Simulation summary

Σ3 (110)/(114)[1-10] asymmetric tilt grain boundary in L12 Al3Sc by LAK + Landauer transport (remark: the same calculation in r2SCAN missed its lab check on pure metals' clean boundaries; a lower structure may exist) → specific resistance 1.53 fΩ m², mean electron reflection probability (incident from the (110) grain) 46.4 %, mean electron reflection probability (incident from the (114) grain) 46.9 %, Landauer conductance per area 0.3058 ×10¹⁵ S/m²
additional H atom in a-Mo2C, mean over cells, at the most stable site by r2SCAN (remark: a learned potential made the glass) → distance from H to the nearest host atom 1.89 Å, coordination number of H 4.3
the reaction CHNH2* → NH2* + CH* on N-terminated ε-TaN(10-11) by optB88-vdW//rev-vdW-DF2 (remark: not checked against measurements) → reaction energy (each species adsorbed separately) -1.60 eV
Ag on Ti's site in amorphous TiSi, mean over sites by PBEsol on r2SCAN geometries (remark: not checked against measurements; a learned potential made the glass) → substitution energy (against bulk Ag and bulk Ti) 1.76 eV
reaction W(C6H6)(CO)3(g) + e⁻ → W(C6H6)(CO)2⁺(g) + CO(g) + 2e⁻ by PBE0-D3(BJ)//ωB97X-D3(BJ) (remark: not checked against measurements) → thermochemical threshold energy at 0 K 9.64 eV
self-adatom on bcc W(110), ideal cut by r2SCAN (remark: not checked against measurements) → Vineyard attempt frequency (along [001]) 2.8 THz, magnitude of the saddle's imaginary frequency (along [001]) 2.1 THz
fluorinated (111) face of MgO with 13.1 bridging fluorine atoms per square nanometer, after exchange of 4.4 oxygen atoms per square nanometer for 2 F each, removal of one surface atom as MgF2(g), 0.92 nm² cell by HSE06//r2SCAN+rVV10 (remark: not checked against measurements; a rebuilt layer, which a real surface needn't reach; an upper bound) → removal energy (at the easiest site found, with any ligands taken from the surface) 4.17 eV
P-for-Ni substitution at the Σ9 (221)[1-10] STGB of CsCl-type NiAl, substituting on the most open Ni site, one solute atom per 0.74 nm² by r2SCAN (remark: not checked against measurements) → segregation energy from a substitutional site in bulk NiAl (negative if bound) -1.07 eV
gas-phase ion-pair formation e⁻ + GeHMe2Cl → GeHMe2⁺ + Cl⁻ + e⁻ by B2GP-PLYP-D3(BJ)//ωB97X-D3(BJ) (remark: not checked against measurements) → thermochemical threshold energy at 0 K 7.55 eV
interstitial Ca in 42% H a-SiC:H, charge +2, Fermi level at mid-gap, mean over cells' lowest sites by HSE06 on r2SCAN geometries (remark: not checked against measurements; the glass is a bond-switching model) → solution energy (against a free Ca atom) -0.75 eV
(110) rs-MgO/rs-BeO SL, 3 and 1 cation planes in turn, stress-free, space group Pm, pseudocubic axes a ≤ b by r2SCAN+rVV10 (remark: this method missed its lab check) → soft-mode frequency along a 438 cm-1, soft-mode frequency along b 438 cm-1, soft-mode frequency along c 310 cm-1, soft-mode share of the ionic permittivity along a 0.21, soft-mode share of the ionic permittivity along b 0.21, soft-mode share of the ionic permittivity along c 0.13
gas-phase protolysis Pt(MeCp)(CH3)3 + HCOOH → Pt(HCOO)(MeCp)(CH3)2 + CH4 by PW6B95-D3(BJ)//ωB97X-D3(BJ) (remark: the same calculation in ωB97M-V missed its lab check on activation energies) → transition-state enthalpy at 298 K (relative to the separated reactants, singlet path, step 1 of 2) 138.0 kJ/mol
EtCOOH adsorbed on Si0.5Ge0.5(100)-(2×1), with one H on each dimer atom, coverage 0.82 per nm², intact by RPBE-D3//r2SCAN+rVV10 (remark: not checked against measurements; one random arrangement of the alloy; at best metastable, as a reacted form is lower in r2SCAN+rVV10) → adsorption energy (negative if bound) -0.26 eV
gas-phase reaction [Zn(Me-amd)2]2 → 2 Zn(Me-amd)2, Me-amd: N,N'-dimethylacetamidinato by PBE0-D3(BJ) (remark: not checked against measurements) → dissociation enthalpy at 298 K 132.4 kJ/mol, reaction entropy at 298 K and 1 bar 244 J/(mol K)
solid Y(C12H19N2)(C5H5)2 (C12H19N2 has SMILES CC(C)N=C([N-]C(C)C)C1=CC=CC1), molecular crystal, space group P21/c, 4 formula units per primitive cell by rev-vdW-DF2 (remark: this method missed its lab check on differences between like compounds; this functional's sublimation energies depend on the pseudopotentials) → static sublimation energy (no vibrations) 136.6 kJ/mol, sublimation enthalpy at 298 K (estimated as the static energy minus 2RT) 131.7 kJ/mol, energy to separate the crystal into unrelaxed molecules 142.1 kJ/mol, energy change of a free molecule on relaxing from its shape in the crystal -5.5 kJ/mol
gaseous VOBr2, name: dibromooxovanadium by ωB97M-V//ωB97X-D3(BJ) → change in the cation's energy on relaxing from the neutral's geometry -0.38 eV, change in the anion's energy on relaxing from the neutral's geometry -0.32 eV